Computed values

AgIn₄ (I4/mmm), neutral vacancy on the indium sublattice (VIn) (next to 4 Ag and 8 In), 25-atom cell, Ag-rich by LDA (remark: doubtful: it includes the strain energy of another functional's geometry) → formation energy 0.8 eV
CaCdK₂Sb₂ (P4̄m2), antimony-site tin (SnSb), 1 in 8 by BLYP → total spin magnetic moment of the cell 0.997 Bohr magnetons, maximum atom-resolved spin moment 0.459 Bohr magnetons
Ga₂MnO₄ (I4̄), gallium-site tin (SnGa) (site 2 of 2), 1 in 10 by PBEsol (remark: doubtful: the moment doesn't fit the electron count, so bands are partly filled on this k-mesh) → total spin magnetic moment of the cell 24.96 Bohr magnetons, maximum atom-resolved spin moment 4.074 Bohr magnetons
InSn₅, (010)-oriented film, about 14 Å thick ({110} on the underlying tetragonal axes), with Si for the outermost Sn by AM05 → WF 4.6 eV
CMg₆SiTe₂ (Fm3̄m) by LDA → shear sound speed (polycrystalline) 3.151 km s⁻¹, ΘD (elastic) 381.0 K
TiPdCuIn (F-43m), (110) surface, 8.9 Å film by TASK → WF 4.0 eV
In2Ge2O7 (Fd-3m), W substituting for Ge, 1 in 8 by DD-r2SCANH (remark: doubtful: the moment doesn't fit the electron count, so bands are partly filled on this k-mesh) → theoretical max. energy gap near EF 2.227 eV, theoretical HOMO-LUMO energy gap ΔEHL 0.000 eV, total spin magnetic moment of the cell 1.5 Bohr magnetons, maximum atom-resolved spin moment 0.738 Bohr magnetons; vs measured: undoped In2Ge2O7 (C2/m): band gap 4.43 eV
B₆BrK₃O₁₀ (R3m), potassium-site strontium (SrK), 1 in 6 by PET-OMat-S (machine-learned potential) → substitution energy E_sub -1.0 eV
Cu₃Fe₄LaO₁₂ (Im3̄), neutral antisite copper on the iron sublattice (CuFe), 40-atom cell by r2SCAN (remark: doubtful) → mean outward relaxation of the nearest neighbours around the defect 0.068 Å, maximum atomic displacement in the host lattice 0.076 Å
Ga2Al4P3Sb3 (P-4m2), neutral Al vacancy (site 1 of 2), 24-atom cell, from the pure elements by r2SCAN → formation energy 3.3 eV
Al₃In₄Sb₇ (Imm2), indium-site lead (PbIn) (site 2 of 2), 1 in 8 by r2SCAN → lattice parameter a 4.530 Å, lattice parameter b 31.82 Å, lattice constant c 6.420 Å, mean dopant-site bond length (CN = 4) 2.973 Å, volume change per atom 1.510 %
BaCuMnSe₃(110) slab (Cmcm), 3.8 Å film by MACE-MPA-0 (machine-learned potential) → surface energy γ 0.3 J/m²
AsIn₃Sb₂(100) slab (C2/m), 9.1 Å film by r2SCAN → surface energy γ 0.3 J/m²
Cl₆IrMgRb(112̄0) slab (P312), 12.5 Å film by HSEsol+SOC → theoretical min. direct gap 2.358 eV
Pt₂Sn₂Zn₃ (P6₃/mmc), tin-site magnesium (MgSn), 1 in 12 by optPBE-vdW → density of states within about 0.4 eV of the Fermi energy 0.300 states/eV per atom
CoNiPt₂ (P1̄) by r2SCAN → net spin moment 0.9 μ_B/atom